First-principles data

At the r2SCAN+rVV10 level, the reaction SiH2Cl* → SiHCl* + H* (decomposition of an adsorbed fragment; the group's H moves to a surface Ge atom that is three or more bonds from its site, and its Si atom bonds to a surface Ge atom that is three or more bonds from its site) at the two atoms of one dimer (Ge-SiH2Cl and Ge-Cl) on otherwise clean 1 ML Ge/Si(001)-(2×1) (surface cell area 2.36 nm²) (remark: a state with two lone dangling bonds may have a lower, spin-polarized form; other bonds change too) shows a ZPE contribution to the reaction energy ΔE of -0.04 eV.

According to r2SCAN+rVV10, the etch step F2(g) → 2 F (together on a further Si), with the surface's Si-Si and Si-H parted (the first reaction of F2 near the Si-Si dimer bond of (*Si)2(*SiH)SiF) on Si(100)-(2×1), with one H on each dimer atom (1.18 nm² cell) (remark: other bonds change too) has a ZPE correction to the reaction energy (separated reactants → product) of 0.07 eV.